DFT results

According to DFT-PBEsol, Hf3TiZr8N4 (C2/m, no. 12) has a theoretical band gap E_g of 0.0 eV.